DFT results

Within LDA, the (0 1 0) surface plane of monoclinic PdCu4 (C2/m, No. 12) (film thickness 3.7 Å) (remark: doubtful: it includes the strain energy of another functional's geometry) is found to have a surface energy γ of 2.0 J/m^2.